Relaxed structures from a DFT study of Mg on In's site at the In core of the 30° Shockley partial in InP (F-43m)

They can include metastable forms and reference structures, such as a clean host or a free molecule. Learned potentials proposed many of the starting structures, and made any amorphous part.

The defect in the dipole's cell (In287MgP288, charge +1), relaxed in r2SCAN:
576
Lattice="22.3452 -20.4671 0.9988 21.172 20.4671 -0.9253 0 0 16.707" pbc="T T T"
P 13.006 9.785 -0.402
P 27.513 9.776 -0.253
In 15.435 10.625 -0.275
In 29.91 10.64 -0.336
P 15.465 13.191 -0.254
P 17.895 6.389 -0.223
P 25.146 6.375 -0.186
In 20.314 7.227 -0.186
In 27.554 7.221 -0.239
P 20.284 9.783 -0.206
In 22.699 10.627 -0.201
P 22.699 13.184 -0.167
In 17.891 14.038 -0.175
In 25.106 14.034 -0.2
P 22.812 2.968 -0.098
In 17.968 3.837 -0.15
In 25.215 3.822 -0.119
P 17.96 16.6 -0.083
P 25.129 16.59 -0.12
In 20.388 17.468 -0.063
In 15.859 0.442 0.038
In 22.95 0.417 0.043
P 13.522 -0.48 0.141
In 20.705 -2.982 0.177
In 28.004 -2.988 0.249
In 13.549 -3.036 0.293
P 30.527 -7.235 0.397
P 32.968 -3.754 0.376
In 11.176 -6.568 0.482
In 32.945 -6.344 0.489
P 11.226 -4.052 0.492
P 8.737 -7.285 0.619
In 6.346 -3.007 0.735
In 35.419 -3.013 0.809
P 6.391 -0.444 0.869
In 4.058 0.468 0.987
P 42.947 -0.439 1.098
P 35.721 -0.458 1.181
In 40.556 0.433 1.164
P 4.407 3.002 1.24
In 6.86 3.83 1.303
P 6.921 6.387 1.421
In 35.969 3.921 1.451
P 35.975 6.46 1.548
P 9.974 -0.638 1.629
In 33.56 0.712 1.555
In 9.36 7.199 1.619
P 11.893 2.92 1.719
P 33.571 3.167 1.703
P 31.132 9.828 1.733
In 11.794 10.659 1.668
In 14.303 3.824 1.848
P 14.245 6.381 1.767
P 28.771 6.393 1.84
In 31.169 7.279 1.753
P 16.654 9.786 1.825
In 26.313 10.626 1.843
In 28.821 3.836 1.931
P 21.525 6.378 1.909
In 16.669 7.226 1.855
In 23.937 7.223 1.902
P 23.904 9.779 1.885
In 19.075 10.629 1.881
P 19.093 13.189 1.914
P 26.305 13.182 1.873
In 21.509 14.041 1.931
P 19.183 2.976 1.96
P 26.426 2.973 1.971
In 21.595 3.823 1.978
P 21.566 16.6 2.02
In 23.979 17.466 1.995
P 24.193 -0.44 2.129
P 31.402 -0.421 2.1
In 12.244 0.408 2.144
In 19.349 0.428 2.141
In 26.589 0.425 2.111
In 21.944 -16.614 2.241
P 16.949 -0.426 2.188
P 19.532 -17.477 2.285
P 22.008 -14.057 2.329
In 24.425 -13.208 2.338
In 21.998 -6.389 2.342
P 21.935 -3.834 2.269
In 17.103 -2.979 2.301
In 24.347 -2.991 2.281
In 17.207 -13.179 2.385
P 17.207 -10.629 2.42
P 24.449 -10.648 2.371
In 19.614 -9.787 2.372
In 26.87 -9.805 2.419
P 19.587 -7.232 2.357
P 26.865 -7.242 2.391
In 14.752 -6.402 2.446
P 14.71 -3.846 2.408
P 29.255 -3.827 2.37
In 31.682 -2.972 2.423
In 29.287 -6.395 2.467
In 9.962 -3.103 2.475
P 31.726 -10.691 2.566
In 12.373 -9.817 2.566
P 12.357 -7.266 2.606
P 34.16 -7.228 2.606
In 7.534 -6.437 2.715
In 36.595 -6.415 2.824
P 7.559 -3.885 2.773
In 7.823 0.428 2.799
P 36.646 -3.845 2.909
In 39.092 -3.006 3.003
P 2.971 -0.44 3.095
P 39.293 -0.444 3.22
In 0.586 0.437 3.151
In 36.934 0.49 3.3
P 8.136 2.927 3.375
P 37.095 3.028 3.55
In 10.594 3.721 3.746
P 10.585 6.306 3.73
In 34.737 7.269 3.655
Mg 32.346 3.928 3.794
P 32.365 6.422 3.794
In 13.002 7.207 3.838
P 13.006 9.783 3.777
In 29.929 10.658 3.831
In 27.559 7.236 3.928
P 27.526 9.793 3.921
In 15.431 10.632 3.903
P 15.455 13.2 3.924
P 15.527 2.97 3.974
P 30.036 3.021 4.007
In 17.954 3.817 4.033
P 17.889 6.374 3.956
P 25.153 6.381 3.988
In 20.309 7.221 3.993
P 20.287 9.78 3.97
In 22.703 10.631 3.977
P 22.716 13.191 4.009
In 17.882 14.04 4
In 25.126 14.049 3.976
P 22.813 2.971 4.074
In 25.213 3.826 4.051
P 17.94 16.602 4.091
P 25.191 16.612 4.055
In 20.366 17.462 4.113
P 27.786 -0.457 4.221
P 20.585 -0.437 4.215
In 15.662 0.425 4.239
In 22.976 0.421 4.201
In 30.131 0.51 4.154
P 23.132 -17.474 4.327
In 25.554 -16.613 4.335
In 18.338 -16.605 4.382
P 25.628 -14.056 4.431
In 20.802 -13.2 4.423
P 23.212 -7.24 4.438
In 18.379 -6.392 4.448
P 18.32 -3.839 4.382
P 25.574 -3.845 4.388
In 20.722 -2.988 4.351
In 27.993 -3.002 4.434
P 13.223 -0.436 4.369
P 18.391 -14.049 4.465
In 28.053 -13.214 4.501
P 28.088 -10.652 4.519
P 20.815 -10.642 4.459
In 16.001 -9.796 4.52
In 23.23 -9.798 4.456
P 15.977 -7.245 4.516
In 25.63 -6.402 4.468
In 13.476 -2.987 4.475
P 13.606 -10.654 4.615
In 30.515 -9.81 4.634
P 30.525 -7.235 4.577
P 32.97 -3.763 4.573
In 11.114 -6.358 4.668
In 32.946 -6.354 4.672
P 11.058 -3.767 4.686
P 8.733 -7.256 4.794
In 6.435 -3.001 4.903
In 35.418 -2.997 4.998
P 6.736 -0.441 4.993
In 4.292 0.426 5.13
P 42.861 -0.443 5.271
In 40.476 0.438 5.336
P 35.686 -0.436 5.365
P 4.446 2.98 5.406
In 6.885 3.813 5.46
P 6.933 6.376 5.584
In 35.943 3.919 5.681
P 35.968 6.459 5.73
In 9.364 7.199 5.788
In 11.795 10.661 5.846
In 33.534 0.708 5.914
P 11.843 2.885 5.926
P 33.535 3.16 5.874
P 14.231 6.358 5.949
In 31.162 7.282 5.852
P 31.129 9.83 5.908
In 14.275 3.793 6.037
In 28.786 3.842 6.048
P 28.764 6.399 6.012
In 16.659 7.215 6.03
P 16.649 9.777 5.997
In 26.312 10.62 6.017
P 19.191 2.975 6.134
P 21.528 6.375 6.085
In 23.94 7.219 6.076
P 23.904 9.775 6.061
In 19.072 10.625 6.054
P 19.094 13.186 6.083
P 26.299 13.174 6.056
In 21.51 14.042 6.101
P 26.4 2.97 6.152
In 21.602 3.821 6.154
P 21.571 16.602 6.181
In 23.984 17.476 6.15
P 16.971 -0.436 6.285
P 24.158 -0.448 6.31
P 31.361 -0.444 6.269
In 19.365 0.425 6.277
In 26.545 0.421 6.28
In 21.928 -16.612 6.418
P 19.513 -17.477 6.46
P 21.999 -14.056 6.506
In 24.415 -13.201 6.516
P 24.444 -10.644 6.548
P 19.582 -7.235 6.542
In 21.993 -6.394 6.523
P 14.71 -3.856 6.534
P 21.927 -3.839 6.453
In 17.102 -2.988 6.457
In 24.338 -2.997 6.46
In 17.202 -13.182 6.567
P 17.202 -10.631 6.606
In 19.611 -9.79 6.554
In 26.866 -9.806 6.6
P 26.86 -7.244 6.569
In 14.757 -6.411 6.602
In 29.282 -6.401 6.65
P 29.245 -3.834 6.554
In 31.673 -2.988 6.621
In 12.106 0.401 6.565
P 31.728 -10.692 6.74
In 12.371 -9.825 6.692
P 12.36 -7.276 6.694
P 34.16 -7.229 6.789
In 7.528 -6.452 6.903
In 9.928 -3.103 6.915
In 36.59 -6.399 7.006
P 7.528 -3.905 6.994
P 36.635 -3.829 7.101
In 39.085 -3.002 7.185
P 2.994 -0.427 7.179
In 7.683 0.445 7.226
In 0.598 0.437 7.26
P 39.271 -0.443 7.413
In 36.896 0.468 7.533
P 8.092 2.964 7.577
P 9.933 -0.629 7.741
P 37.101 3.012 7.743
In 34.756 7.292 7.835
In 10.562 3.741 7.943
P 10.576 6.32 7.909
In 32.333 3.943 7.985
P 32.343 6.482 7.959
In 12.998 7.211 8.015
P 13.007 9.785 7.954
In 29.911 10.637 8.006
P 15.557 2.974 8.147
P 17.896 6.387 8.13
In 27.552 7.223 8.104
P 20.285 9.782 8.146
P 27.514 9.777 8.101
In 15.433 10.631 8.075
P 15.463 13.198 8.092
P 29.98 3.007 8.152
In 17.97 3.835 8.205
In 25.208 3.819 8.241
P 25.146 6.373 8.168
In 20.316 7.225 8.168
In 22.7 10.626 8.152
P 22.699 13.183 8.186
In 17.891 14.041 8.172
In 25.106 14.033 8.152
P 25.129 16.589 8.232
In 30.103 0.469 8.314
P 22.807 2.965 8.259
P 17.96 16.601 8.257
In 20.387 17.469 8.283
P 27.742 -0.45 8.377
P 20.542 -0.433 8.4
In 15.862 0.441 8.393
In 22.948 0.414 8.389
P 23.138 -17.476 8.489
In 25.562 -16.616 8.492
In 20.703 -2.985 8.528
P 13.524 -0.481 8.495
In 18.335 -16.609 8.566
P 18.39 -14.054 8.643
P 25.631 -14.06 8.596
In 20.8 -13.203 8.603
P 20.817 -10.646 8.637
In 23.23 -9.801 8.636
P 23.211 -7.244 8.615
In 18.363 -6.388 8.628
In 25.628 -6.403 8.645
P 18.296 -3.832 8.561
P 25.568 -3.847 8.564
In 13.549 -3.036 8.647
In 27.983 -2.994 8.613
In 28.06 -13.228 8.667
P 28.089 -10.662 8.694
In 15.983 -9.79 8.699
P 15.955 -7.235 8.697
P 13.572 -10.622 8.794
In 30.515 -9.815 8.811
P 30.525 -7.24 8.756
In 11.176 -6.568 8.834
P 11.227 -4.052 8.846
P 32.976 -3.762 8.756
In 32.945 -6.347 8.853
P 8.738 -7.287 8.971
In 6.347 -3.008 9.088
In 35.417 -2.929 9.19
P 6.391 -0.445 9.22
In 4.058 0.467 9.336
P 42.937 -0.437 9.43
In 40.541 0.43 9.486
P 35.589 -0.383 9.568
P 4.409 3.001 9.592
In 6.861 3.83 9.656
P 6.922 6.386 9.774
In 35.919 3.898 9.855
P 35.968 6.444 9.902
P 9.974 -0.638 9.984
In 9.36 7.199 9.973
In 11.795 10.661 10.024
P 11.893 2.919 10.073
P 33.514 3.136 10.051
P 14.245 6.381 10.121
In 31.141 7.297 10.062
P 31.129 9.84 10.086
In 14.304 3.823 10.201
P 28.761 6.391 10.193
In 16.67 7.227 10.207
P 16.654 9.786 10.173
P 23.904 9.779 10.239
In 19.075 10.63 10.232
In 26.313 10.626 10.196
P 26.305 13.182 10.228
P 19.185 2.975 10.316
P 26.425 2.969 10.333
In 21.597 3.821 10.337
In 28.818 3.834 10.272
P 21.527 6.376 10.265
In 23.939 7.222 10.256
P 19.092 13.19 10.263
In 21.508 14.043 10.282
In 23.978 17.467 10.345
P 31.256 -0.456 10.384
P 21.565 16.602 10.368
P 16.953 -0.426 10.543
P 24.17 -0.445 10.485
In 12.244 0.408 10.497
In 19.355 0.426 10.497
In 26.561 0.418 10.467
P 19.528 -17.482 10.632
In 21.938 -16.618 10.59
P 21.926 -3.839 10.623
In 24.337 -2.996 10.636
P 22.004 -14.062 10.681
In 17.2 -13.187 10.742
In 24.421 -13.213 10.691
P 24.443 -10.654 10.725
In 19.609 -9.792 10.726
P 26.853 -7.253 10.745
P 19.582 -7.237 10.711
In 21.993 -6.394 10.696
P 29.227 -3.848 10.727
In 17.104 -2.98 10.655
In 33.497 0.672 10.683
P 17.201 -10.635 10.774
In 26.864 -9.813 10.773
In 14.753 -6.402 10.799
In 29.273 -6.407 10.823
P 14.71 -3.846 10.761
In 9.962 -3.104 10.828
In 31.641 -2.961 10.771
P 31.727 -10.692 10.92
In 12.374 -9.815 10.916
P 12.357 -7.266 10.96
P 34.164 -7.228 10.965
In 7.534 -6.439 11.067
P 7.558 -3.886 11.126
In 36.597 -6.404 11.171
In 7.821 0.427 11.153
P 36.659 -3.84 11.253
In 39.107 -3.009 11.353
P 2.968 -0.44 11.441
In 0.581 0.436 11.49
P 39.357 -0.458 11.561
In 36.973 0.389 11.643
P 8.135 2.927 11.729
P 37.099 2.965 11.898
In 34.774 7.277 12.01
In 10.593 3.72 12.1
P 10.584 6.305 12.084
P 13.007 9.781 12.131
In 32.379 3.999 12.171
P 32.345 6.523 12.153
In 13.001 7.206 12.191
In 29.925 10.66 12.188
P 15.527 2.969 12.327
P 30.04 2.974 12.345
P 17.888 6.375 12.308
P 25.154 6.379 12.344
In 20.308 7.223 12.346
In 27.557 7.238 12.285
P 20.286 9.782 12.323
P 27.525 9.793 12.277
In 15.432 10.629 12.252
In 22.701 10.633 12.33
P 15.458 13.194 12.268
In 25.124 14.051 12.329
P 22.82 2.97 12.434
In 17.953 3.818 12.387
In 25.221 3.824 12.415
P 22.713 13.194 12.362
In 17.884 14.036 12.354
P 17.948 16.595 12.444
P 25.187 16.614 12.408
In 30.129 0.401 12.52
In 20.37 17.461 12.466
P 27.745 -0.452 12.584
P 20.589 -0.436 12.575
In 15.664 0.424 12.593
In 22.983 0.42 12.569
P 23.133 -17.475 12.674
In 18.32 -16.62 12.728
In 25.554 -16.613 12.686
P 18.32 -3.839 12.737
P 25.563 -3.849 12.742
In 20.721 -2.988 12.707
P 13.224 -0.435 12.723
P 18.39 -14.061 12.815
P 25.629 -14.057 12.783
In 20.799 -13.206 12.775
P 20.813 -10.647 12.812
In 23.227 -9.801 12.81
P 23.207 -7.243 12.792
In 18.379 -6.392 12.803
In 25.626 -6.405 12.822
In 13.476 -2.986 12.828
In 27.978 -2.997 12.788
In 28.054 -13.213 12.854
P 28.091 -10.65 12.873
In 16.002 -9.795 12.875
P 15.976 -7.244 12.87
P 30.532 -7.229 12.928
P 32.988 -3.734 12.909
P 13.603 -10.65 12.971
In 30.518 -9.805 12.988
In 11.114 -6.357 13.022
In 32.95 -6.323 13.02
P 11.058 -3.766 13.039
P 8.732 -7.255 13.149
In 6.432 -3.001 13.256
P 6.73 -0.44 13.346
In 35.457 -2.977 13.351
In 4.284 0.426 13.483
In 33.601 0.665 13.49
P 42.89 -0.446 13.624
In 40.51 0.434 13.684
P 35.846 -0.471 13.783
P 4.443 2.981 13.759
In 6.883 3.813 13.814
P 6.932 6.376 13.937
In 35.96 3.911 14.004
P 35.982 6.453 14.084
In 9.364 7.2 14.142
P 33.576 3.112 14.22
In 11.794 10.664 14.197
P 11.841 2.885 14.28
P 14.231 6.357 14.302
In 31.142 7.301 14.265
P 16.649 9.777 14.35
P 31.129 9.842 14.268
In 14.274 3.792 14.39
In 28.823 3.836 14.416
P 21.528 6.377 14.439
P 28.761 6.392 14.369
In 16.658 7.215 14.383
In 23.939 7.222 14.431
P 23.902 9.777 14.415
In 19.071 10.625 14.409
In 26.31 10.621 14.373
P 19.092 13.186 14.44
P 26.298 13.176 14.409
P 19.191 2.976 14.488
P 26.429 2.971 14.509
In 21.601 3.823 14.509
In 21.509 14.043 14.456
P 21.57 16.603 14.539
In 23.982 17.477 14.506
P 16.972 -0.435 14.64
P 31.498 -0.371 14.602
In 19.366 0.427 14.633
P 24.173 -0.442 14.681
In 26.565 0.421 14.664
P 19.523 -17.478 14.801
In 21.933 -16.612 14.766
P 21.931 -3.836 14.81
In 17.103 -2.987 14.811
In 24.342 -2.993 14.817
P 22.003 -14.055 14.858
In 17.213 -13.181 14.917
In 24.418 -13.198 14.868
P 24.447 -10.641 14.9
In 19.614 -9.788 14.907
P 19.584 -7.233 14.896
P 26.867 -7.238 14.92
In 21.996 -6.391 14.877
P 14.711 -3.855 14.888
P 29.262 -3.819 14.894
In 31.677 -2.91 14.929
In 12.104 0.401 14.918
P 17.206 -10.629 14.96
In 26.869 -9.8 14.952
P 12.36 -7.272 15.049
In 14.758 -6.409 14.957
In 29.29 -6.385 14.994
P 31.728 -10.691 15.093
In 12.375 -9.819 15.051
P 34.161 -7.225 15.134
In 7.527 -6.452 15.258
P 7.527 -3.904 15.348
In 9.926 -3.102 15.268
In 36.6 -6.422 15.356
P 36.662 -3.861 15.443
In 39.102 -3.006 15.541
P 2.995 -0.427 15.538
In 0.599 0.437 15.624
In 7.679 0.444 15.579
P 39.357 -0.455 15.783
In 36.998 0.464 15.851
P 8.09 2.963 15.931
P 9.931 -0.629 16.093
P 37.134 3.009 16.069
In 34.766 7.296 16.183
In 10.561 3.74 16.296
In 32.378 3.931 16.308
P 10.575 6.32 16.262
P 32.359 6.474 16.33
In 12.997 7.211 16.367
P 15.556 2.975 16.5
P 30.018 3.013 16.525
In 30.198 0.472 16.639
P 27.822 -0.437 16.749
P 23.136 -17.475 16.844
In 25.561 -16.615 16.847
P 20.545 -0.43 16.757
In 18.36 -16.605 16.909
P 25.631 -14.058 16.949
P 18.299 -3.829 16.915
P 25.586 -3.836 16.918
P 18.401 -14.05 16.995
In 20.808 -13.198 16.955
In 28.06 -13.225 17.021
P 28.091 -10.659 17.047
P 20.823 -10.641 16.99
In 23.236 -9.794 16.989
P 23.22 -7.237 16.968
In 18.365 -6.386 16.981
In 25.638 -6.394 16.997
P 13.576 -10.618 17.149
In 15.987 -9.787 17.053
P 15.958 -7.232 17.051
In 30.516 -9.812 17.162
